Simulation summary

Q: What does HSE06+D3 give for γ-PdCl₂ (P2₁/c)?
A: The theoretical band gap is 2.12 eV.